Calculated properties

1. tetragonal ZrWTi2Ge4 [I-4m2, No. 119]: GGA-PBEsol (remark: doubtful) resistivity from phonons at 300 K (in the basal plane) 147.2 μΩ cm, resistivity from phonons at 300 K (along c) 215.8 μΩ cm, electron-phonon coupling constant λ 1.292, electrons' mean free path at 300 K 1.418 nm